Compound, Space group, Case, Theory, Result
IrPt3, P4/nmm, -, r2SCAN meta-GGA, intensity reflection coefficient at 450 nm 73 %; intensity reflection coefficient at 550 nm 77 %; intensity reflection coefficient at 633 nm 79 %; intensity reflection coefficient at 650 nm 80 %
Ru2AlGe, P4/mmm, 99Ru Mössbauer spectrum, r2SCAN meta-GGA, Ru isomer shift relative to Ru metal -0.53 mm/s; eQV_zz(Ru) -0.08 mm/s; main component Vzz of the EFG tensor at Ru -1.07 ×10²¹ V/m²; ruthenium electric field gradient (EFG) asymmetry parameter 0.00
K2CdCl4, Pbam, -, r2SCAN+rVV10 shifted to the HSE06 gap, "n (E ∥ a, λ = 589 nm) 1.69; refractive index n along [010] at λ = 589 nm 1.70; refractive index along the c axis at 589 nm 1.70"
CaYbC2Br, P-1, -, r2SCAN meta-GGA, width of the hyperbolic frequency range 0.55 eV; ⟨ε2^inter⟩ (800–2500 nm) 8.9
Nb2MoCo, P4/mmm, -, r2SCAN + spin-orbit coupling, μ₀M_spin 0.24 T
Sr2Ir4InGe3, P-4m2, -, r2SCAN meta-GGA, Ge 4s orbital occupancy per atom 1.5; band center ε_4s − EF of occupied Ge states -9.41 eV; Ge 4p orbital occupancy per atom 2.9; band center ε_4p − EF of occupied Ge states -3.99 eV
RhPt8Ga6, R-3, -, r2SCAN meta-GGA, orbital-resolved DOS at EF for Rh 4d (eV⁻¹ per Rh atom) 0.69; orbital-resolved DOS at EF for Pt 5d (eV⁻¹ per Pt atom) 0.33; orbital-resolved DOS at EF for Ga 4s (eV⁻¹ per Ga atom) 0.030; orbital-resolved DOS at EF for Ga 4p (eV⁻¹ per Ga atom) 0.23
KTlNiCl6, P-31c, -, r2SCAN+U+rVV10 shifted to the HSE06 gap, static refractive index n(0) 1.82; electronic dielectric constant 3.33; real part of the complex refractive index at 589 nm 1.88; birefringence in the long-wavelength limit 0.054; optical birefringence at 589 nm 0.067; Abbe number (νd) 20
YScZr2, Amm2, -, r2SCAN meta-GGA, enthalpy of formation 0.0 eV atom⁻¹
Ca2VIr3, P63/mmc, -, r2SCAN meta-GGA, lightness in the CIE L*a*b* color space 81; a* (CIELAB colour) 0.00; b* value 4; CIELAB chroma 4
Li2ScPuS4, P2/m, -, r2SCAN meta-GGA, me* 7.50 m0
K2Co3(SO4)3(OH)2·2H2O, Cmc21, -, r2SCAN+U, elastic constant C44 31.2 GPa; elastic constant C55 26.4 GPa; elastic constant C66 22.2 GPa